First-principles data

| compound | symmetry | method | incompressibility [GPa] |
|---|---|---|---|
| H2 Hf1 Se1 | I4mm | PBEsol | 97 |
| Ca1 O6 Sc2 Zr1 | R-3 | PBEsol | 140 |
| ZrMo2VSi4 | Pmm2 | PET-MAD-S 1.6 (machine-learned potential) | 152 |
| Br6 Pb1 Sr1 Tl2 | R3 | PBEsol | 20 |
| Ga3SbTe2 | P-3m1 | PBEsol | 60 |
| As1 Ga6 Sb5 | Pmm2 | PET-MAD-S 1.6 (machine-learned potential) | 51 |
| YSc2GaN4 | Pmm2 | PET-OMAD-S (machine-learned potential) | 134 |
| Pt5 Se1 Zn1 | P4/mmm | PBEsol | 193 |
| Pb2 Rb2 S1 Te2 | C2/m | MACE-MPA-0 (machine-learned potential) | 12 |
| Ag1 K1 Li1 Te4 V1 | I-4 | PET-MAD-S 1.6+D3(BJ) (machine-learned potential) | 24 |
| Nb4 Ti1 | R-3m | PBEsol | 167 |
| palladium diarsenide (PdAs2) | C2/c | PET-MAD-S 1.6 (machine-learned potential) | 82 |